DFT results

[DFT-PBE] hexagonal W3NbS8 (tungsten niobium sulfide) (space group P-6m2), biaxial ε∥ = +1.5%, (0001) plane (remark: doubtful): density of states within about 0.4 eV of the Fermi level = 0.187 states/eV per atom
[DFT (r2SCAN)] orthorhombic Ag-Cu-In compound Ag3CuIn8 (space group C222), biaxial ε∥ = -4.5%, (001) plane (remark: doubtful): density of states within about 0.4 eV of the Fermi level = 0.323 states/eV per atom, energy relative to the unstrained cell = 46.42 meV/atom
[DFT-PBE] hexagonal HfMoN2 (hafnium molybdenum nitride) (space group P-6), uniaxial ε_[0001] = +3%, ε⊥ = 0: density of states within about 0.4 eV of the Fermi level = 0.209 states/eV per atom, energy relative to the unstrained cell = 16.82 meV/atom, uniaxial stress, positive in tension = 14.77 GPa
[SCAN] orthorhombic Ru-Pt compound Ru5Pt (space group Pmmn), biaxial ε∥ = +1.5%, (001) plane: density of states within about 0.4 eV of the Fermi level = 0.932 states/eV per atom